Sc2AlN3 (P-3m1)
functional: GW (G₀W₀@PBE)
calculated direct gap E_g,dir: 2.889 eV

SnWO5 (I4mm), on the lattice of TiWO5
functional: r2SCAN
remark: doubtful
average electron effective mass: 1.09 m_0